First-principles data

BaO12W6 (#148) was studied in HSE06, where its computed band gap equals 2.85 eV.